Within HISS, Au₇Ag₃ in #2 is found to have a near-Fermi-level density of states (DOS, window half-width ≈ 0.4 eV) of 0.205 states/eV per atom.